## La2Pd12Sb7 in P-3
r2SCAN meta-GGA results
Sb 5s electron count per atom (filled states): 1.5
mean energy of the filled antimony 5s states measured from the Fermi level: -10.17 eV
Sb 5p electron count per atom (filled states): 3.4
mean energy of the filled antimony 5p states measured from the Fermi level: -3.85 eV

## KSbF$_4$ in Pmmn
r2SCAN meta-GGA results
K 3p electron count per atom (filled states): 6.0
potassium 3p band centre (filled states only, valence band top at zero): -11.15 eV
Sb 5s electron count per atom (filled states): 1.6
antimony 5s band centre (filled states only, valence band top at zero): -5.34 eV
Sb 5p electron count per atom (filled states): 1.2
antimony 5p band centre (filled states only, valence band top at zero): -3.85 eV

## MnTiSe3 in P21/m
r²SCAN+rVV10 results
Mn 3d electron count per atom (filled states): 5.3
manganese 3d band centre (filled states only, valence band top at zero): -3.23 eV
Ti 3d electron count per atom (filled states): 2.7
titanium 3d band centre (filled states only, valence band top at zero): -2.78 eV
Se 4p electron count per atom (filled states): 4.7
selenium 4p band centre (filled states only, valence band top at zero): -3.09 eV

## MgPd$_9$Bi$_2$ in P4/mmm
r2SCAN meta-GGA results
Pd 4d electron count per atom (filled states): 9.4
mean energy of the filled palladium 4d states measured from the Fermi level: -2.60 eV
Bi 6s electron count per atom (filled states): 1.7
mean energy of the filled bismuth 6s states measured from the Fermi level: -11.20 eV
Bi 6p electron count per atom (filled states): 2.9
mean energy of the filled bismuth 6p states measured from the Fermi level: -4.61 eV

## Y$_2$GaSn in P2$_1$/m
r2SCAN meta-GGA results
Sn 5s electron count per atom (filled states): 1.3
mean energy of the filled tin 5s states measured from the Fermi level: -7.62 eV
Sn 5p electron count per atom (filled states): 3.0
mean energy of the filled tin 5p states measured from the Fermi level: -2.39 eV

## CoZnGe in P4$_2$/mmc
r2SCAN meta-GGA results
Co 3d electron count per atom (filled states): 8.1
mean energy of the filled cobalt 3d states measured from the Fermi level: -2.05 eV
Zn 3d electron count per atom (filled states): 9.9
mean energy of the filled zinc 3d states measured from the Fermi level: -7.77 eV
Ge 4s electron count per atom (filled states): 1.6
mean energy of the filled germanium 4s states measured from the Fermi level: -9.51 eV

## Rh$_8$In in I4/mmm
r2SCAN meta-GGA results
Rh 4d electron count per atom (filled states): 8.2
mean energy of the filled rhodium 4d states measured from the Fermi level: -2.87 eV
In 5s electron count per atom (filled states): 1.1
mean energy of the filled indium 5s states measured from the Fermi level: -6.88 eV
In 5p electron count per atom (filled states): 2.2
mean energy of the filled indium 5p states measured from the Fermi level: -3.81 eV

## C4H3CuI2N2 in P212121
r²SCAN+rVV10 results
H 1s electron count per atom (filled states): 0.6
hydrogen 1s band centre (filled states only, valence band top at zero): -7.47 eV
I 5p electron count per atom (filled states): 5.2
iodine 5p band centre (filled states only, valence band top at zero): -3.07 eV

## PbBi$_2$Se$_4$ in R$\bar{3}$m
r²SCAN+rVV10 results
Se 4p electron count per atom (filled states): 4.5
selenium 4p band centre (filled states only, valence band top at zero): -2.41 eV

## Sb$_2$OS$_2$ in P4/nmm
r²SCAN+rVV10 results
S 3p electron count per atom (filled states): 4.6
sulfur 3p band centre (filled states only, valence band top at zero): -3.50 eV

## AuTeBr$_8$ in P$\bar{1}$
r²SCAN+rVV10 results
Au 5d electron count per atom (filled states): 9.2
gold 5d band centre (filled states only, valence band top at zero): -4.05 eV
Te 5s electron count per atom (filled states): 1.9
tellurium 5s band centre (filled states only, valence band top at zero): -11.30 eV
Te 5p electron count per atom (filled states): 2.9
Br 4p electron count per atom (filled states): 5.2

## Pd$_6$Au$_3$In in P2$_1$/m
r2SCAN meta-GGA results
Pd 4d electron count per atom (filled states): 9.4
mean energy of the filled palladium 4d states measured from the Fermi level: -2.25 eV
Au 5d electron count per atom (filled states): 9.7
mean energy of the filled gold 5d states measured from the Fermi level: -3.94 eV
In 5s electron count per atom (filled states): 1.1
mean energy of the filled indium 5s states measured from the Fermi level: -6.36 eV

## La$_2$HgGe$_2$ in P4/mbm
r2SCAN meta-GGA results
Ge 4s electron count per atom (filled states): 1.4
mean energy of the filled germanium 4s states measured from the Fermi level: -8.16 eV
Ge 4p electron count per atom (filled states): 2.9
mean energy of the filled germanium 4p states measured from the Fermi level: -2.12 eV

## LaAcInN$_3$ in P2$_1$/m
r2SCAN meta-GGA results
In 5p electron count per atom (filled states): 1.0
indium 5p band centre (filled states only, valence band top at zero): -2.73 eV
Ac 6d electron count per atom (filled states): 1.3
actinium 6d band centre (filled states only, valence band top at zero): -2.36 eV
Ac 5f electron count per atom (filled states): 0.5
actinium 5f band centre (filled states only, valence band top at zero): -2.04 eV

## BaPtPuO$_6$ in P$\bar{3}$1c
r2SCAN meta-GGA results
Pu 5f electron count per atom (filled states): 4.8
plutonium 5f band centre (filled states only, valence band top at zero): -1.96 eV
O 2p electron count per atom (filled states): 4.7
oxygen 2p band centre (filled states only, valence band top at zero): -3.30 eV

## Y$_3$Cu$_4$Zn$_4$ in Immm
r2SCAN meta-GGA results
Y 4d electron count per atom (filled states): 2.4
mean energy of the filled yttrium 4d states measured from the Fermi level: -2.24 eV
Cu 3d electron count per atom (filled states): 9.7
mean energy of the filled copper 3d states measured from the Fermi level: -3.35 eV
Zn 3d electron count per atom (filled states): 10
mean energy of the filled zinc 3d states measured from the Fermi level: -7.43 eV

## BiAlCl$_6$ in P2$_1$/c
r²SCAN+rVV10 results
Bi 6s electron count per atom (filled states): 2.0
bismuth 6s band centre (filled states only, valence band top at zero): -8.46 eV
Bi 6p electron count per atom (filled states): 1.8
Al 3p electron count per atom (filled states): 1.5
Cl 3p electron count per atom (filled states): 5.4
chlorine 3p band centre (filled states only, valence band top at zero): -1.33 eV

## K$_4$InCl$_5$ in C2/m
r²SCAN+rVV10 results
K 3p electron count per atom (filled states): 6.0
potassium 3p band centre (filled states only, valence band top at zero): -12.46 eV
In 5s electron count per atom (filled states): 1.9
indium 5s band centre (filled states only, valence band top at zero): -1.93 eV
In 5p electron count per atom (filled states): 0.8
Cl 3p electron count per atom (filled states): 5.7

## Ru$_2$RhPt in Pmma
r2SCAN meta-GGA results
Ru 4d electron count per atom (filled states): 7.1
mean energy of the filled ruthenium 4d states measured from the Fermi level: -3.20 eV
Rh 4d electron count per atom (filled states): 8.2
mean energy of the filled rhodium 4d states measured from the Fermi level: -2.88 eV
Pt 5d electron count per atom (filled states): 8.8
mean energy of the filled platinum 5d states measured from the Fermi level: -3.96 eV

## C11H13N2O2PS in P-1
r²SCAN+rVV10 results
O 2p electron count per atom (filled states): 4.6
oxygen 2p band centre (filled states only, valence band top at zero): -3.97 eV
N 2p electron count per atom (filled states): 3.7
nitrogen 2p band centre (filled states only, valence band top at zero): -5.40 eV
S 3p electron count per atom (filled states): 4.6
sulfur 3p band centre (filled states only, valence band top at zero): -1.42 eV

## Ba$_3$Au$_2$Sb$_2$ in C2/m
r²SCAN+rVV10 results
Ba 5p electron count per atom (filled states): 6.0
mean energy of the filled barium 5p states measured from the Fermi level: -13.99 eV
Au 5d electron count per atom (filled states): 9.8
mean energy of the filled gold 5d states measured from the Fermi level: -4.39 eV
Sb 5s electron count per atom (filled states): 1.8
mean energy of the filled antimony 5s states measured from the Fermi level: -9.15 eV

## Hf$_4$PTe$_5$ in C2/m
r²SCAN+rVV10 results
Hf 5d electron count per atom (filled states): 3.1
mean energy of the filled hafnium 5d states measured from the Fermi level: -3.10 eV
P 3p electron count per atom (filled states): 3.7
mean energy of the filled phosphorus 3p states measured from the Fermi level: -4.64 eV
Te 5s electron count per atom (filled states): 1.7
mean energy of the filled tellurium 5s states measured from the Fermi level: -11.39 eV

## BaCd$_2$SbAs in P3m1
r²SCAN+rVV10 results
Ba 5p electron count per atom (filled states): 6.0
mean energy of the filled barium 5p states measured from the Fermi level: -13.78 eV
Cd 4d electron count per atom (filled states): 10
mean energy of the filled cadmium 4d states measured from the Fermi level: -9.09 eV
Sb 5s electron count per atom (filled states): 1.8
mean energy of the filled antimony 5s states measured from the Fermi level: -9.24 eV

## CaGa2Bi in P4/mmm
r2SCAN meta-GGA results
Bi 6p electron count per atom (filled states): 3.5
mean energy of the filled bismuth 6p states measured from the Fermi level: -2.78 eV

## Sc$_2$CSb in R$\bar{3}$m
r2SCAN meta-GGA results
Sc 3d electron count per atom (filled states): 1.8
C 2p electron count per atom (filled states): 3.5
mean energy of the filled carbon 2p states measured from the Fermi level: -2.29 eV
Sb 5s electron count per atom (filled states): 1.7
mean energy of the filled antimony 5s states measured from the Fermi level: -9.69 eV
Sb 5p electron count per atom (filled states): 3.6

## Cr12P7 in P-6
r2SCAN meta-GGA results
Cr 3d electron count per atom (filled states): 5.2
mean energy of the filled chromium 3d states measured from the Fermi level: -2.29 eV
P 3p electron count per atom (filled states): 3.7
mean energy of the filled phosphorus 3p states measured from the Fermi level: -4.81 eV

## C14 Laves phase TbTc$_2$
r2SCAN meta-GGA results
Tb 5d electron count per atom (filled states): 2.2
mean energy of the filled terbium 5d states measured from the Fermi level: -2.12 eV
Tc 4d electron count per atom (filled states): 6.1
mean energy of the filled technetium 4d states measured from the Fermi level: -2.37 eV

## Zr2SiSb3 in P-4m2
r2SCAN meta-GGA results
Sb 5p electron count per atom (filled states): 3.4
mean energy of the filled antimony 5p states measured from the Fermi level: -3.13 eV

## Ce$_5$YN$_6$ in C2/m
r2SCAN meta-GGA results
Ce 5d electron count per atom (filled states): 1.6
mean energy of the filled cerium 5d states measured from the Fermi level: -2.85 eV
Ce 4f electron count per atom (filled states): 1.0
mean energy of the filled cerium 4f states measured from the Fermi level: -1.00 eV
Y 4d electron count per atom (filled states): 1.4
mean energy of the filled yttrium 4d states measured from the Fermi level: -2.71 eV

## Cu2Au2In in C2/m
r2SCAN meta-GGA results
Cu 3d electron count per atom (filled states): 9.8
mean energy of the filled copper 3d states measured from the Fermi level: -2.74 eV
Au 5d electron count per atom (filled states): 9.7
mean energy of the filled gold 5d states measured from the Fermi level: -5.05 eV
In 5s electron count per atom (filled states): 1.3
mean energy of the filled indium 5s states measured from the Fermi level: -6.40 eV

## EuSbO2I in Cmcm
r2SCAN meta-GGA results
Eu 5d electron count per atom (filled states): 0.9
europium 5d band centre (filled states only, valence band top at zero): -5.40 eV
Eu 4f electron count per atom (filled states): 7.0
europium 4f band centre (filled states only, valence band top at zero): -0.10 eV
Sb 5s electron count per atom (filled states): 1.5
antimony 5s band centre (filled states only, valence band top at zero): -9.08 eV

## Pd$_9$Cu$_2$In in P4/mmm
r2SCAN meta-GGA results
In 5p electron count per atom (filled states): 1.9
mean energy of the filled indium 5p states measured from the Fermi level: -3.73 eV